r²SCAN+rVV10 with HSE06 band edges gives P4/nmm PbClF(001) on P-4m2 CdZnTe2(001) [zincblende (100)] (remark: this method missed its lab check) a ΔEc (PbClF relative to CdZnTe2) of -0.77 eV. r2SCAN predicts that 193Ir Mössbauer spectroscopy of CoIrPd [Pmmn, #59] has an Ir quadrupole splitting of 0.90 mm/s, an EFG Vzz (Ir) of 5.84 ×10²¹ V/m² and a ηQ(Ir) of 0.01. r2SCAN predicts that the 197Au Mössbauer spectrum of Ba3Au2Sn3 [Cmcm] has an Au quadrupole splitting of 4.24 mm/s, an EFG Vzz (Au) of 39.2 ×10²¹ V/m² and a ηQ(Au) of 0.34. r2SCAN gives Ba2MgB6O12 [R-3, #148] (at 600 K) a frequency at which the normalised accumulated lattice thermal conductivity reaches 90% of 179 cm^-1. r²SCAN with spin–orbit coupling predicts that LaY2Ni9 [R-3m, #166] has a magneto-crystalline anisotropy energy density K_MCA of -0.22 MJ/m³ and a magnetic anisotropy energy (MAE) of -0.027 meV per magnetic atom. r2SCAN predicts that BaAu2Zn6 [P4/mmm] has a magnitude of CQ(Au) of 141 MHz and a highest ν_NQR(Au) of 70.3 MHz. r²SCAN+rVV10 with HSE06 band edges gives a ZnTiO3 (0001)/Bi2GeTe4 (0001) heterostructure (remark: this method missed its lab check) a ΔEc (ZnTiO3 relative to Bi2GeTe4) of 3.17 eV. r²SCAN with spin–orbit coupling predicts that MnNi6Al [P4/mmm] has a Mn orbital moment for magnetization along the c axis of 0.013 Bohr magnetons and an orbital magnetic moment of manganese with spins along the a axis of 0.014 Bohr magnetons.